r²SCAN gives orthorhombic UNp2O6 (space group Immm) an electron m* (∥ c) of 5.1 m_e, an electron effective mass along b of 5.6 m_e and an electron effective mass along the a axis of 10 m_e.
r²SCAN gives tetragonal LiAmCl4 (space group I4_1/a) an ab-plane effective electron mass of 18 m_e and an electron m* (∥ c) of 26 m_e.